Task: estimate the PBEsol with a finer k-mesh on r2SCAN+rVV10 geometries result for a shorted capacitor of monoclinic (P21/c) Hf0.5Zr0.5O2 (001) between Ti-ended TiN(111) electrodes (8 cation planes thick, ordered alloy, clamped to the polar phase's lattice, twofold axis a along the polar phase's long axis, rock-salt TiN strained to fit the film, abrupt single-domain model) (remark: the same calculation in HSE06 missed its lab check).
Answer: (φ_n,top + φ_n,bottom)/2 0.39 eV and Φ_Bp (mean of top and bottom interfaces) 3.42 eV